Within HSE06, a neutral H interstitial in ordered W0.5Mo0.5 (P4/nmm) (cell size N_atoms = 32) is found to have a density of states N(E) averaged over approximately E_F ± 0.4 eV of 0.413 states/eV per atom.
Within PBEsol, FeRhSe2 (P-4m2) is found to have a density of states N(E) averaged over approximately E_F ± 0.4 eV of 0.663 states/eV per atom.
Within MS-PBEl, Cu3BiSe4 (Pmn2_1) is found to have a density of states N(E) averaged over approximately E_F ± 0.4 eV of 0.606 states/eV per atom.
An Ag atom occupying a Zn lattice site in CaAu2Zn2Ga2 (R-3m) (site fraction 1/8) was studied in MS0, where its density of states N(E) averaged over approximately E_F ± 0.4 eV equals 0.339 states/eV per atom.